Ta2V2C3 (space group P-1), Zr substituting for Ta, 1 in 10
functional: PBEsol
DOS near E$_{F}$ (about ±0.4 eV): 0.489 states/eV per atom

CaGa$_{3}$Al (space group I4mm), point defect Ga$_{Al}^{0}$, supercell of 25 atoms
functional: LDA
DOS near E$_{F}$ (about ±0.4 eV): 0.237 states/eV per atom

HfPt$_{2}$SSe$_{5}$ (space group P3m1), point defect Te$_{Se}$ (site 5 of 5), 1 of 20 replaced
functional: rVV10
DOS near E$_{F}$ (about ±0.4 eV): 0.179 states/eV per atom

Pd$_{2}$B (space group Pnnm), point defect In$_{Pd}$, 1 of 16 replaced
functional: r2SCAN
DOS near E$_{F}$ (about ±0.4 eV): 0.228 states/eV per atom

RhZn$_{7}$ (space group Fm$\bar{3}$m), point defect Ir$_{Rh}$, 1 of 4 replaced
functional: PBEsol
DOS near E$_{F}$ (about ±0.4 eV): 0.344 states/eV per atom

SrMg$_{2}$Ag$_{9}$ (space group C2/m), point defect In$_{Ag}$ (site 1 of 3), 1 of 27 replaced
functional: PBEsol
DOS near E$_{F}$ (about ±0.4 eV): 0.357 states/eV per atom

Pd$_{2}$SnSe$_{3}$ (space group P$\bar{3}$)
functional: r2SCAN+SOC
DOS near E$_{F}$ (about ±0.4 eV): 0.487 states/eV per atom

VFe$_{2}$Ni (space group P4/mmm)
functional: PBEsol
remark: doubtful
DOS near E$_{F}$ (about ±0.4 eV): 0.887 states/eV per atom
spin polarization near the Fermi level: -31.25 %
maximum local spin moment: 1.648 μ_B

CaCu6As2 (space group P4/mmm), neutral As-on-Cu antisite (12-fold site), 36-atom cell
functional: PBEsol
DOS near E$_{F}$ (about ±0.4 eV): 0.313 states/eV per atom

Sr$_{2}$MgPd$_{3}$Ge$_{4}$ (space group P$\bar{4}$m2), point defect Va$_{Ge}^{0}$ (site 1 of 3), supercell of 30 atoms
functional: HISS
DOS near E$_{F}$ (about ±0.4 eV): 0.391 states/eV per atom

Fr$_{2}$CuF$_{6}$ (space group Fm$\bar{3}$m), point defect Zn$_{Cu}$, 1 of 4 replaced
functional: PBEsol
DOS near E$_{F}$ (about ±0.4 eV): 0.363 states/eV per atom
spin polarization near the Fermi level: 78.51 %
total magnetic moment per cell: 1 μ_B
maximum local spin moment: 0.442 μ_B

Mg$_{4}$Rh$_{7}$As$_{6}$ (space group Im$\bar{3}$m), point defect Cu$_{Mg}$, 1 of 8 replaced
functional: optB88-vdW
DOS near E$_{F}$ (about ±0.4 eV): 0.361 states/eV per atom

AlB2-type MnB$_{2}$, point defect In$_{Mn}$, 1 of 8 replaced
functional: LAK
DOS near E$_{F}$ (about ±0.4 eV): 0.226 states/eV per atom
spin polarization near the Fermi level: -20.75 %
total magnetic moment per cell: 3.17 μ_B
maximum local spin moment: 3.573 μ_B

In (space group Im-3m)
functional: WC
DOS near E$_{F}$ (about ±0.4 eV): 0.493 states/eV per atom

Ir2ZnAl (space group P4/mmm), Mn substituting for Ir, 1 in 16
functional: r2SCAN
DOS near E$_{F}$ (about ±0.4 eV): 0.218 states/eV per atom
spin polarization near the Fermi level: 1.32 %
total magnetic moment per cell: 3.845 μ_B
maximum local spin moment: 3.669 μ_B

Pt4Se3S (space group Pm-3m)
functional: LDA
DOS near E$_{F}$ (about ±0.4 eV): 0.519 states/eV per atom